DFT results

Within HSE, a substitutional Si impurity at the Hf site complexed with a substitutional F impurity at the O site (Si_Hf–F_O) in polar orthorhombic hafnia (Pca2₁, no. 29) (charge 0, spin 1/2, on the O site with 3 Hf at a mean 2.10 Å, about C1 symmetry, nucleus: O with 1 Si at 1.69 Å and 2 Hf at 2.17 to 2.34 Å, 1.69 Å from the atom with the most spin) (remark: this charge is never the stable one; the electron may be partly the host's own) is found to have an oxygen-17 hyperfine interaction tensor eigenvalue closest to zero of -68.8 MHz, an intermediate-magnitude principal value of the ¹⁷O hyperfine tensor of -69.6 MHz, a largest-magnitude principal value of the ¹⁷O hyperfine tensor of -103 MHz and a core-polarisation term of the isotropic ¹⁷O HFCC of 7.53 MHz.